PBE run on trigonal MnTe2Zn in P-3m1, no. 164 finished: lattice parameter a = 4.118 Å, c = 6.621 Å, mass density = 6.413 g/cc, average nearest-neighbor distance = 2.893 Å, separation of the closest pair of atoms = 2.890 Å